compound	case	method	remark	result
Ga2O3 in the amorphous phase	Ga atom (neighbours O at 1.83, 1.84 and 1.91 Å; H at 1.58 Å; nearest metal Ga at 3.04 Å; 1.58 Å from the defect) at an O vacancy holding one H (charge 0; as H on metal; the missing O was bonded to 3 Ga; nearest metals Ga at 2.2 Å, Ga at 2.4 Å, Ga at 2.6 Å, Ga at 3.1 Å and Ga at 3.3 Å)	HSE06 on r2SCAN geometries	not checked against measurements; a learned potential made the glass; this method's Ga and In couplings were 30 to 70% too small in two measured radicals; the isotropic part lacks core polarization; this form is never the stable one in HSE06	isotropic ⁶⁹Ga hyperfine coupling 7.4 MHz; principal ⁶⁹Ga hyperfine value (smallest in size) 2.3 MHz; principal ⁶⁹Ga hyperfine value (middle in size) 2.5 MHz; principal ⁶⁹Ga hyperfine value (largest in size) 17.6 MHz
InGaZnO4 in the amorphous phase	Ga atom (neighbours O at 1.86, 1.90, 1.91 and 1.94 Å; nearest metal Zn at 2.94 Å; 2.05 Å from the defect) at an O vacancy (charge +1; the missing O was bonded to 2 In and 2 Ga; nearest metals In at 2.0 Å, Ga at 2.1 Å, Ga at 2.3 Å, In at 2.6 Å and Zn at 2.9 Å)	HSE06 on r2SCAN geometries	not checked against measurements; a learned potential made the glass; it may ionize in a larger cell; this method's Ga and In couplings were 30 to 70% too small in two measured radicals; the isotropic part lacks core polarization; this form is never the stable one in HSE06	isotropic ⁶⁹Ga hyperfine coupling 280 MHz; principal ⁶⁹Ga hyperfine value (smallest in size) 256 MHz; principal ⁶⁹Ga hyperfine value (middle in size) 259 MHz; principal ⁶⁹Ga hyperfine value (largest in size) 324 MHz
amorphous Ga-Zn oxide (Ga:Zn = 5:1)	Ga atom (neighbours O at 1.82, 1.85, 1.87 and 1.87 Å; nearest metal Ga at 2.79 Å; 4.12 Å from the defect) at an O vacancy (charge +1; the missing O was bonded to 3 Ga; nearest metals Ga at 1.6 Å, Ga at 2.3 Å, Ga at 2.5 Å, Ga at 2.9 Å and Ga at 3.3 Å)	DFT (r2SCAN)	not checked against measurements; a learned potential made the glass; it may ionize in a larger cell; this method's Ga and In couplings were 30 to 70% too small in two measured radicals; the isotropic part lacks core polarization; this form is never the stable one in HSE06	isotropic ⁶⁹Ga hyperfine coupling 146 MHz; principal ⁶⁹Ga hyperfine value (smallest in size) 143 MHz; principal ⁶⁹Ga hyperfine value (middle in size) 143 MHz; principal ⁶⁹Ga hyperfine value (largest in size) 152 MHz
amorphous Ga-Zn mixed oxide with a molar Ga-to-Zn ratio of 2:1	Ga atom (neighbours O at 1.80, 1.90 and 1.95 Å; nearest metal Ga at 2.87 Å; 4.85 Å from the defect) with the most spin in its sphere at an O vacancy holding one H (charge 0; as H on metal; the missing O was bonded to 2 Ga and 1 Zn; nearest metals Zn at 1.6 Å, Ga at 1.9 Å, Ga at 2.2 Å, Zn at 3.3 Å and Zn at 3.6 Å)	LAK on r2SCAN geometries	not checked against measurements; a learned potential made the glass; the isotropic part lacks core polarization; this form is never the stable one in HSE06	isotropic ⁶⁹Ga hyperfine coupling 1380 MHz; principal ⁶⁹Ga hyperfine value (smallest in size) 1312 MHz; principal ⁶⁹Ga hyperfine value (middle in size) 1316 MHz; principal ⁶⁹Ga hyperfine value (largest in size) 1513 MHz
amorphous In-Ga mixed oxide with a molar In-to-Ga ratio of 3:1	Ga atom (neighbours O at 1.82, 1.84 and 1.84 Å; nearest metal Ga at 2.90 Å; 1.74 Å from the defect) with the most spin in its sphere at an O vacancy (charge +1; the missing O was bonded to 1 In and 2 Ga; nearest metals Ga at 1.7 Å, In at 2.1 Å, Ga at 2.1 Å, Ga at 3.2 Å and In at 3.2 Å)	DFT (r2SCAN)	not checked against measurements; a learned potential made the glass; this method's Ga and In couplings were 30 to 70% too small in two measured radicals; the isotropic part lacks core polarization; this form is never the stable one in HSE06	isotropic ⁶⁹Ga hyperfine coupling 1432 MHz; principal ⁶⁹Ga hyperfine value (smallest in size) 1365 MHz; principal ⁶⁹Ga hyperfine value (middle in size) 1366 MHz; principal ⁶⁹Ga hyperfine value (largest in size) 1563 MHz
amorphous In-Ga mixed oxide with a molar In-to-Ga ratio of 1:5	Ga atom (neighbours O at 1.85, 1.86, 1.90 and 1.92 Å; H at 2.06 Å; nearest metal Ga at 3.00 Å; 2.06 Å from the defect) at an O vacancy holding two H (charge +1; as two H on metals; the missing O was bonded to 1 In and 3 Ga; nearest metals Ga at 2.1 Å, Ga at 2.3 Å, In at 2.3 Å, Ga at 2.9 Å and In at 3.6 Å)	DFT (r2SCAN)	a learned potential made the glass; the structure isn't a minimum in HSE06; this method's Ga and In couplings were 30 to 70% too small in two measured radicals; the isotropic part lacks core polarization; this form is never the stable one in HSE06	isotropic ⁶⁹Ga hyperfine coupling -133 MHz; principal ⁶⁹Ga hyperfine value (smallest in size) -114 MHz; principal ⁶⁹Ga hyperfine value (middle in size) -139 MHz; principal ⁶⁹Ga hyperfine value (largest in size) -145 MHz
amorphous Ga-Zn mixed oxide with a molar Ga-to-Zn ratio of 1:1	Ga atom (neighbours O at 1.86, 1.87, 1.87 and 1.88 Å; nearest metal Ga at 2.84 Å; 4.26 Å from the defect) at an O vacancy (charge +1; the missing O was bonded to 2 Ga and 2 Zn; nearest metals Zn at 1.9 Å, Ga at 2.0 Å, Ga at 2.5 Å, Zn at 2.6 Å and Zn at 3.1 Å)	DFT (r2SCAN)	not checked against measurements; a learned potential made the glass; this method's Ga and In couplings were 30 to 70% too small in two measured radicals; the isotropic part lacks core polarization; this form is never the stable one in HSE06	isotropic ⁶⁹Ga hyperfine coupling 81.5 MHz; principal ⁶⁹Ga hyperfine value (smallest in size) 77.8 MHz; principal ⁶⁹Ga hyperfine value (middle in size) 78.3 MHz; principal ⁶⁹Ga hyperfine value (largest in size) 88.5 MHz
a-InGaZnO (In:Ga:Zn = 1:3:2)	Ga atom (neighbours O at 1.85, 1.86 and 1.87 Å; nearest metal Zn at 2.74 Å; 2.48 Å from the defect) with the most spin in its sphere at an O vacancy holding one H (charge 0; as H on metal; the missing O was bonded to 3 Ga; nearest metals Ga at 1.9 Å, Ga at 1.9 Å, Ga at 2.5 Å, Ga at 3.3 Å and Ga at 3.3 Å)	HSE06 on r2SCAN geometries	not checked against measurements; a learned potential made the glass; this method's Ga and In couplings were 30 to 70% too small in two measured radicals; the isotropic part lacks core polarization; this form is never the stable one in HSE06	isotropic ⁶⁹Ga hyperfine coupling 1789 MHz; principal ⁶⁹Ga hyperfine value (smallest in size) 1717 MHz; principal ⁶⁹Ga hyperfine value (middle in size) 1722 MHz; principal ⁶⁹Ga hyperfine value (largest in size) 1927 MHz
amorphous In-Ga-Zn oxide (In:Ga:Zn = 1:2:1)	Ga atom (neighbours O at 1.83, 1.86 and 1.86 Å; nearest metal In at 2.98 Å; 1.68 Å from the defect) at an O vacancy (charge +1; the missing O was bonded to 1 In and 2 Ga; nearest metals Ga at 1.7 Å, In at 1.8 Å, Ga at 2.8 Å, Zn at 3.3 Å and Ga at 3.4 Å)	DFT (r2SCAN)	not checked against measurements; a learned potential made the glass; this method's Ga and In couplings were 30 to 70% too small in two measured radicals; the isotropic part lacks core polarization; this form is never the stable one in HSE06	isotropic ⁶⁹Ga hyperfine coupling 1164 MHz; principal ⁶⁹Ga hyperfine value (smallest in size) 1108 MHz; principal ⁶⁹Ga hyperfine value (middle in size) 1110 MHz; principal ⁶⁹Ga hyperfine value (largest in size) 1274 MHz
amorphous In-Ga-Zn oxide (In:Ga:Zn = 2:3:1)	Ga atom (neighbours O at 1.82, 1.84 and 1.85 Å; nearest metal In at 2.96 Å; 2.19 Å from the defect) at an O vacancy holding one H (charge 0; as H on metal; the missing O was bonded to 2 In and 2 Ga; nearest metals In at 1.7 Å, Zn at 1.8 Å, Ga at 2.2 Å, Ga at 3.2 Å and Ga at 3.6 Å)	DFT (r2SCAN)	not checked against measurements; a learned potential made the glass; it may ionize in a larger cell; this method's Ga and In couplings were 30 to 70% too small in two measured radicals; the isotropic part lacks core polarization; this form is never the stable one in HSE06	isotropic ⁶⁹Ga hyperfine coupling 625 MHz; principal ⁶⁹Ga hyperfine value (smallest in size) 581 MHz; principal ⁶⁹Ga hyperfine value (middle in size) 588 MHz; principal ⁶⁹Ga hyperfine value (largest in size) 707 MHz
a-InGaZnO (In:Ga:Zn = 3:1:2)	metal with the most spin at an O vacancy (charge +1)	LAK on r2SCAN geometries	not checked against measurements; a learned potential made the glass; the isotropic part lacks core polarization; such forms are almost never the stable ones; some sites may ionize in a larger cell; some sites aren't minima in HSE06	isotropic ⁶⁹Ga hyperfine coupling (mean over 6 sites where that is Ga) 1435 MHz; isotropic ⁶⁹Ga hyperfine coupling (lowest of 6 sites where that is Ga) 532 MHz; isotropic ⁶⁹Ga hyperfine coupling (highest of 6 sites where that is Ga) 2732 MHz; scatter (1σ) of the isotropic ⁶⁹Ga hyperfine coupling (over 6 sites where that is Ga) 767 MHz
a-InGaZnO (In:Ga:Zn = 2:1:1)	Ga atom (neighbours O at 1.84, 1.86, 1.87 and 1.89 Å; nearest metal In at 3.06 Å; 2.47 Å from the defect) at interstitial H (charge 0; as H on metal; nearest metals In at 1.9 Å, Ga at 2.5 Å, In at 3.0 Å, Zn at 3.2 Å and In at 3.3 Å)	DFT (r2SCAN)	a learned potential made the glass; the structure isn't a minimum in HSE06; this method's Ga and In couplings were 30 to 70% too small in two measured radicals; the isotropic part lacks core polarization; this form is never the stable one in HSE06	isotropic ⁶⁹Ga hyperfine coupling -28.9 MHz; principal ⁶⁹Ga hyperfine value (smallest in size) -28.2 MHz; principal ⁶⁹Ga hyperfine value (middle in size) -28.8 MHz; principal ⁶⁹Ga hyperfine value (largest in size) -29.9 MHz
a-InGaZnO (In:Ga:Zn = 1:4:1)	Ga atom (neighbours O at 1.81, 1.83 and 1.88 Å; nearest metal Zn at 2.88 Å; 1.75 Å from the defect) with the most spin in its sphere at an O vacancy holding one H (charge 0; as H on metal; the missing O was bonded to 1 In, 1 Ga and 1 Zn; nearest metals Ga at 1.7 Å, In at 1.8 Å, Zn at 2.1 Å, Ga at 3.5 Å and Zn at 3.6 Å)	HSE06 on r2SCAN geometries	not checked against measurements; a learned potential made the glass; it may ionize in a larger cell; this method's Ga and In couplings were 30 to 70% too small in two measured radicals; the isotropic part lacks core polarization; this form is never the stable one in HSE06	isotropic ⁶⁹Ga hyperfine coupling 1143 MHz; principal ⁶⁹Ga hyperfine value (smallest in size) 1091 MHz; principal ⁶⁹Ga hyperfine value (middle in size) 1092 MHz; principal ⁶⁹Ga hyperfine value (largest in size) 1245 MHz
a-InGaZnO (In:Ga:Zn = 1:1:4)	Ga atom (neighbours O at 1.92, 1.94, 1.94 and 2.03 Å; nearest metal Zn at 2.80 Å; 1.77 Å from the defect) with the most spin in its sphere at an O vacancy (charge +1; the missing O was bonded to 1 In, 1 Ga and 2 Zn; nearest metals Ga at 1.8 Å, Zn at 2.2 Å, In at 2.5 Å, Zn at 2.6 Å and Zn at 3.2 Å)	HSE06 on r2SCAN geometries	not checked against measurements; a learned potential made the glass; this method's Ga and In couplings were 30 to 70% too small in two measured radicals; the isotropic part lacks core polarization; this form is never the stable one in HSE06	isotropic ⁶⁹Ga hyperfine coupling 1709 MHz; principal ⁶⁹Ga hyperfine value (smallest in size) 1656 MHz; principal ⁶⁹Ga hyperfine value (middle in size) 1658 MHz; principal ⁶⁹Ga hyperfine value (largest in size) 1812 MHz
amorphous Ga-Zn mixed oxide with a molar Ga-to-Zn ratio of 1:5	Ga atom (neighbours O at 1.82, 1.85 and 1.86 Å; nearest metal Ga at 2.90 Å; 2.0 Å from the defect) with the most spin in its sphere at an O vacancy (charge +1; the missing O was bonded to 2 Ga and 1 Zn; nearest metals Ga at 1.8 Å, Ga at 2.0 Å, Zn at 2.6 Å, Zn at 3.0 Å and Zn at 3.4 Å)	HSE06 on r2SCAN geometries	not checked against measurements; a learned potential made the glass; this method's Ga and In couplings were 30 to 70% too small in two measured radicals; the isotropic part lacks core polarization; this form is never the stable one in HSE06	isotropic ⁶⁹Ga hyperfine coupling 803 MHz; principal ⁶⁹Ga hyperfine value (smallest in size) 749 MHz; principal ⁶⁹Ga hyperfine value (middle in size) 750 MHz; principal ⁶⁹Ga hyperfine value (largest in size) 910 MHz
amorphous In-Ga-Zn oxide (In:Ga:Zn = 4:1:1)	Ga atom (neighbours O at 1.83, 1.84, 1.84 and 1.89 Å; nearest metal Zn at 2.98 Å; 2.34 Å from the defect) at interstitial H (charge 0; as H on metal; nearest metals Zn at 1.8 Å, Zn at 2.3 Å, Zn at 2.3 Å, Ga at 2.3 Å and Ga at 2.5 Å)	LAK on r2SCAN geometries	a learned potential made the glass; the structure isn't a minimum in HSE06; the isotropic part lacks core polarization; this form is never the stable one in HSE06	isotropic ⁶⁹Ga hyperfine coupling -51.0 MHz; principal ⁶⁹Ga hyperfine value (smallest in size) -48.8 MHz; principal ⁶⁹Ga hyperfine value (middle in size) -51.3 MHz; principal ⁶⁹Ga hyperfine value (largest in size) -52.9 MHz
amorphous In-Ga oxide (In:Ga = 1:1)	Ga atom (neighbours O at 1.82, 1.85, 1.86 and 1.87 Å; nearest metal Ga at 3.05 Å; 4.58 Å from the defect) at an O vacancy (charge +1; the missing O was bonded to 3 Ga; nearest metals Ga at 1.8 Å, Ga at 2.0 Å, Ga at 2.5 Å, In at 3.4 Å and Ga at 3.9 Å)	DFT (r2SCAN)	not checked against measurements; a learned potential made the glass; it may ionize in a larger cell; this method's Ga and In couplings were 30 to 70% too small in two measured radicals; the isotropic part lacks core polarization; this form is never the stable one in HSE06	isotropic ⁶⁹Ga hyperfine coupling 130 MHz; principal ⁶⁹Ga hyperfine value (smallest in size) 127 MHz; principal ⁶⁹Ga hyperfine value (middle in size) 127 MHz; principal ⁶⁹Ga hyperfine value (largest in size) 137 MHz
a-InGaZnO (In:Ga:Zn = 2:1:2)	Ga atom (neighbours O at 1.85, 1.86, 1.89 and 1.89 Å; nearest metal In at 3.02 Å; 2.02 Å from the defect) at an O vacancy (charge +1; the missing O was bonded to 1 In and 2 Ga; nearest metals Ga at 1.6 Å, Ga at 2.0 Å, In at 2.5 Å, Zn at 3.4 Å and Zn at 3.5 Å)	LAK on r2SCAN geometries	not checked against measurements; a learned potential made the glass; the structure isn't a minimum in HSE06; it may ionize in a larger cell; the isotropic part lacks core polarization; this form is never the stable one in HSE06	isotropic ⁶⁹Ga hyperfine coupling -31.2 MHz; principal ⁶⁹Ga hyperfine value (smallest in size) -22.7 MHz; principal ⁶⁹Ga hyperfine value (middle in size) -35.1 MHz; principal ⁶⁹Ga hyperfine value (largest in size) -35.8 MHz
amorphous In-Ga-Zn oxide (In:Ga:Zn = 5:1:3)	metal with the most spin at an O vacancy (charge +1)	DFT (r2SCAN)	not checked against measurements; a learned potential made the glass; this method's Ga and In couplings were 30 to 70% too small in two measured radicals; the isotropic part lacks core polarization; such forms are almost never the stable ones; some sites may ionize in a larger cell; some sites aren't minima in HSE06	isotropic ⁶⁹Ga hyperfine coupling (mean over 4 sites where that is Ga) 983 MHz; isotropic ⁶⁹Ga hyperfine coupling (lowest of 4 sites where that is Ga) 578 MHz; isotropic ⁶⁹Ga hyperfine coupling (highest of 4 sites where that is Ga) 1294 MHz; scatter (1σ) of the isotropic ⁶⁹Ga hyperfine coupling (over 4 sites where that is Ga) 315 MHz